Calculated properties

O vacancy near the interface of orthorhombic Hf0.5Zr0.5O2(100) on amorphous SiO2, 5.0 Å into the amorphous SiO2 from interface 1, total charge 0, reaction: Si-Si + H2 → Si-H + H-Si
functional: RPBE
remark: one path at one site in one model; may include a change elsewhere in the stack; not checked against measurements
energy of the initial state relative to the neutral site alone and H2 in the gas: 0.17 eV
energy of the transition state relative to the neutral site alone and H2 in the gas: 2.28 eV
energy of the final state relative to the neutral site alone and H2 in the gas: -0.50 eV

a regular Ga-O bond near the interface of Al2O3 on Ga-terminated GaAs(001), 0.6 Å into the amorphous Al2O3 from interface 1, the upper cation-terminated (001) face of GaAs against Al2O3, total charge 0, reaction: Ga-O + H2 → Ga-H + H-O
functional: HSE06
remark: one path at one site in one model; not checked against measurements
energy of the initial state relative to the neutral site alone and H2 in the gas: 0.64 eV
energy of the transition state relative to the neutral site alone and H2 in the gas: 1.58 eV
energy of the final state relative to the neutral site alone and H2 in the gas: 1.08 eV

near-interfacial V_O in an amorphous HfO2/SiO2 bilayer, both layers amorphous, 5.5 Å into the amorphous HfO2 from interface 1, total charge 0, reaction: the O vacancy + H2 → 2 H on its cations
functional: HSE06
remark: one path at one site in one model; not checked against measurements
energy of the initial state relative to the neutral site alone and H2 in the gas: 0.49 eV
energy of the transition state relative to the neutral site alone and H2 in the gas: 0.60 eV
energy of the final state relative to the neutral site alone and H2 in the gas: -1.69 eV

near-interfacial V_O in an amorphous HfO2/InGaZn4O7 bilayer, both layers amorphous, 0.2 Å into the amorphous HfO2 from interface 1, total charge 0, reaction: the O vacancy + H2 → 2 H on its cations
functional: r²SCAN
remark: one path at one site in one model; not checked against measurements
energy of the initial state relative to the neutral site alone and H2 in the gas: 0.51 eV
energy of the final state relative to the neutral site alone and H2 in the gas: -1.03 eV

near-interfacial V_O in an amorphous HfO2/In3GaZn2O8 bilayer, both layers amorphous, 1.4 Å into the amorphous HfO2 from interface 2, total charge 0, reaction: the O vacancy + H2 → 2 H on its cations
functional: r²SCAN
remark: one path at one site in one model; the H2 is bound to the site; the start is hardly a minimum; not checked against measurements
energy of the initial state relative to the neutral site alone and H2 in the gas: 1.04 eV

a regular Ga-O bond near the interface of amorphous HfO2 on amorphous InGa3Zn2O8, 2.2 Å into the amorphous InGa3Zn2O8 from interface 1, total charge 0, reaction: Ga-O + H2 → Ga-H + H-O
functional: RPBE
remark: one path at one site in one model; the bonds that change differ from those named; not checked against measurements
energy of the initial state relative to the neutral site alone and H2 in the gas: 0.86 eV
energy of the transition state relative to the neutral site alone and H2 in the gas: 2.27 eV
energy of the final state relative to the neutral site alone and H2 in the gas: 0.95 eV

missing O atom near the interface of a GeO2 film on Ge(001), 0.6 Å into the amorphous GeO2 from interface 1, total charge 0, reaction: Ge-Ge + H2 → Ge-H + H-Ge
functional: r²SCAN
remark: one path at one site in one model; the bonds that change differ from those named; may include a change elsewhere in the stack; not checked against measurements
energy of the initial state relative to the neutral site alone and H2 in the gas: 0.15 eV
energy of the transition state relative to the neutral site alone and H2 in the gas: 1.18 eV
energy of the final state relative to the neutral site alone and H2 in the gas: -0.58 eV

near-interfacial V_O in an amorphous Al2O3/SiO2 bilayer, both layers amorphous, 6.1 Å into the amorphous SiO2 from interface 1, total charge 0, reaction: among the atoms of Si-Si + H2, a step that breaks H-H and forms Si-H and Si-H
functional: HSE06
remark: one path at one site in one model; may include a change elsewhere in the stack; not checked against measurements
energy of the initial state relative to the neutral site alone and H2 in the gas: 0.01 eV
energy of the final state relative to the neutral site alone and H2 in the gas: -2.99 eV

an O vacancy near the interface of amorphous Al2O3 on bixbyite In2O3(001), 0.0 Å into the amorphous Al2O3 from interface 2, total charge 0, reaction: the O vacancy + H2 → 2 H on its cations
functional: r²SCAN
remark: one path at one site in one model; not checked against measurements
energy of the initial state relative to the neutral site alone and H2 in the gas: 1.15 eV
energy of the transition state relative to the neutral site alone and H2 in the gas: 1.45 eV
energy of the final state relative to the neutral site alone and H2 in the gas: 0.77 eV

O vacancy near the interface of SiO2 on relaxed Si0.25Ge0.75(001), 0.1 Å into the Si0.25Ge0.75 from interface 1, total charge 0, reaction: Si-Si + H2 → Si-H + H-Si
functional: HSE06
remark: one path at one site in one model; the reactants have a lower arrangement; not checked against measurements
energy of the initial state relative to the neutral site alone and H2 in the gas: 0.71 eV

an O vacancy near the interface of amorphous La2O3 on amorphous SiO2, 1.8 Å into the amorphous La2O3 from interface 1, total charge 0, reaction: the O vacancy + H2 → 2 H on its cations
functional: HISS
remark: one path at one site in one model; not checked against measurements
energy of the initial state relative to the neutral site alone and H2 in the gas: 0.26 eV

an O vacancy near the interface of amorphous Al2O3 on amorphous InGaZn4O7, 6.7 Å into the amorphous InGaZn4O7 from interface 2, total charge 0, reaction: the O vacancy + H2 → 2 H on its cations
functional: r2SCAN+rVV10
remark: one path at one site in one model; not checked against measurements
energy of the initial state relative to the neutral site alone and H2 in the gas: 0.52 eV
energy of the transition state relative to the neutral site alone and H2 in the gas: 1.28 eV

regular Si-N bond near the interface of nitrided SiO2 on the polar faces of 4H-SiC, 0.3 Å into the amorphous SiO2 from interface 1, the Si face, (0001), of 4H-SiC against nitrided SiO2, total charge 0, reaction: Si-N + H2 → Si-H + H-N
functional: r²SCAN
remark: one path at one site in one model; not checked against measurements
energy of the initial state relative to the neutral site alone and H2 in the gas: 0.58 eV
energy of the final state relative to the neutral site alone and H2 in the gas: 1.33 eV

V_O defect in the interface region of Al2O3 on GaN(0001), 2.7 Å into the amorphous Al2O3 from interface 1, the Ga face, (0001), of GaN against Al2O3, total charge 0, reaction: the O vacancy + H2 → 2 H on its cations
functional: HISS
remark: one path at one site in one model; the reactants have a lower arrangement; not checked against measurements
energy of the initial state relative to the neutral site alone and H2 in the gas: 0.57 eV

oxygen vacancy near the a-SiO2/a-InGaZnO4 interface (model 2), 2.3 Å into the amorphous InGaZnO4 from interface 1, total charge 0, reaction: the O vacancy + H2 → 2 H on its cations
functional: HISS
remark: one path at one site in one model; not checked against measurements
energy of the initial state relative to the neutral site alone and H2 in the gas: 0.38 eV
energy of the transition state relative to the neutral site alone and H2 in the gas: 1.41 eV
energy of the final state relative to the neutral site alone and H2 in the gas: -0.52 eV

near-interface regular Si-Si bond in SiO2 on Si(001), 0.2 Å into the amorphous SiO2 from interface 2, total charge 0, reaction: Si-Si + H2 → Si-H + H-Si
functional: HSE06
remark: one path at one site in one model; not checked against measurements
energy of the initial state relative to the neutral site alone and H2 in the gas: 0.40 eV
energy of the final state relative to the neutral site alone and H2 in the gas: 0.68 eV